Ga diffusion via vacancies in CW2 (space group P-31m) (replacing tungsten, with a tungsten-site vacancy as its partner) was studied in r2SCAN meta-GGA, where its Bader charge of Ga (in the lowest state) equals 0.48 e, its magnetic moment of Ga (in the lowest state) equals 0 μB, its relaxation volume (in the lowest state) equals -1.9 Å³, its shortest Ga-C distance (in the lowest state) equals 1.99 Å and its shortest Ga-W distance (in the lowest state) equals 2.54 Å.
Ga on In's site next to Hf on In's site in bixbyite In2O3 (space group Ia-3) (charge +1, on the In site with 6 O at 2.18 Å and the In site with 6 O at 2.13 to 2.23 Å, atom: Ga with 6 O at 2.03 to 2.13 Å, part of the defect) was studied in r2SCAN meta-GGA, where its Bader charge of Ga (ground state) equals 1.96 e.